Simulation summary

Calculations on Al5N8Y3 (Cmm2, no. 35) with PET-MAD-S 1.6+D3(BJ) (machine-learned potential) (remark: without LO-TO splitting) yield a highest zone-center phonon of 745 cm-1.
Calculations on Ge3IrLa (I4mm, no. 107) (pressurized to 2 GPa) with DFT-r2SCAN (remark: without LO-TO splitting) yield a highest zone-center phonon of 258 cm-1.
With CHGNet 0.3.0+D3(BJ) (machine-learned potential), we obtain for 1T-HfSe2 (P-3m1) (-0.5% biaxial strain in the (0001) plane) (remark: without LO-TO splitting) a highest zone-center phonon of 211 cm-1.
Calculations on ordered In0.4Al0.6P (Imm2, no. 44) with GFN1-xTB (tight binding) (remark: without LO-TO splitting) yield a highest zone-center phonon of 392 cm-1.